Simulation summary

[DFT (PBEsol)] MnPdNi10 (C2/m) (remark: without LO-TO splitting): highest optical phonon frequency at Γ = 305 cm⁻¹
[PET-OMat-S (machine-learned potential)] Ag₂ZnSiSSe₃ (Cm, no. 8) (remark: without LO-TO splitting): highest optical phonon frequency at Γ = 441 cm⁻¹